Calculated properties

Al2BiP in I-42d / r2SCAN / G-modulus: 37 GPa / elastic modulus (E): 94 GPa
Sr3Sb4O12 in Im-3m / r2SCAN / G-modulus: 81 GPa / elastic modulus (E): 208 GPa
Hg2ZnSe3 in Imm2 / r2SCAN+rVV10 / G-modulus: 17 GPa / elastic modulus (E): 46 GPa
ZnSiBi2 in I-42d / r2SCAN+rVV10 / G-modulus: 25 GPa / elastic modulus (E): 64 GPa
Zr3Fe4Si4 in Immm / r2SCAN / G-modulus: 96 GPa / elastic modulus (E): 238 GPa
Sc2IrGa8 in P4/mmm / r2SCAN+rVV10 / G-modulus: 44 GPa / elastic modulus (E): 115 GPa
BaGa2B2O7 in Cmcm / r2SCAN / G-modulus: 35 GPa / elastic modulus (E): 93 GPa
HgSiSb2 in I-42d / r2SCAN+rVV10 / G-modulus: 26 GPa / elastic modulus (E): 68 GPa
ScNiSn in Pnma / r2SCAN / G-modulus: 44 GPa / elastic modulus (E): 115 GPa
ZnAlCrO4 in Imma / r2SCAN+U / G-modulus: 96 GPa / elastic modulus (E): 249 GPa
Er2Fe3Ga in R-3m / r2SCAN / G-modulus: 59 GPa / elastic modulus (E): 147 GPa
half-Heusler ErNiBi / r2SCAN+rVV10 / G-modulus: 60 GPa / elastic modulus (E): 149 GPa
Zr2BN in Cmcm / r2SCAN / G-modulus: 130 GPa / elastic modulus (E): 322 GPa
ZnSeO3 in Pnma / r2SCAN / G-modulus: 46 GPa / elastic modulus (E): 119 GPa
Sc2NiSi in P2_1/m / r2SCAN+rVV10 / G-modulus: 57 GPa / elastic modulus (E): 144 GPa
β-GaTe / r2SCAN+rVV10 / G-modulus: 17 GPa / elastic modulus (E): 42 GPa
Fe8Co in R-3 / r2SCAN / G-modulus: 64 GPa / elastic modulus (E): 172 GPa
RbNa7Co2O6 in C2/m / r2SCAN+U / G-modulus: 22 GPa / elastic modulus (E): 58 GPa
CdGeAsP in I2_12_12_1 / r2SCAN / G-modulus: 35 GPa / elastic modulus (E): 89 GPa
BaPdCuAl5 in Imm2 / r2SCAN / G-modulus: 54 GPa / elastic modulus (E): 131 GPa
BaCaAg in P2_1/c / r2SCAN / G-modulus: 7 GPa / elastic modulus (E): 19 GPa
Li3NbS4 in P-43m / r2SCAN / G-modulus: 7 GPa / elastic modulus (E): 17 GPa
L-Mg2NF / r2SCAN+rVV10 / G-modulus: 79 GPa / elastic modulus (E): 192 GPa
Al2Te3 in Cc / r2SCAN+rVV10 / G-modulus: 19 GPa / elastic modulus (E): 48 GPa
Ti2Si2O7 in C2/m / PBEsol / G-modulus: 78 GPa / elastic modulus (E): 203 GPa
ZnAlAsS in R3m / r2SCAN+rVV10 / G-modulus: 40 GPa / elastic modulus (E): 102 GPa
YZr3Ir2 in Pmc21 / r2SCAN / G-modulus: 33 GPa / elastic modulus (E): 90 GPa
sillenite-type Bi12TiO20 / r2SCAN+rVV10 / G-modulus: 36 GPa / elastic modulus (E): 91 GPa
Rh7Pd in Fm-3m / r2SCAN / G-modulus: 138 GPa / elastic modulus (E): 354 GPa
ScTi2N in Cmmm / r2SCAN+rVV10 / G-modulus: 76 GPa / elastic modulus (E): 190 GPa
YMg2O3 in Immm / r2SCAN / G-modulus: 86 GPa / elastic modulus (E): 214 GPa
NiAs-type IrSb / r2SCAN / G-modulus: 68 GPa / elastic modulus (E): 182 GPa